* Ga4HgP4Se (space group #160): DFT-r2SCAN V/N 21.7 Å3/atom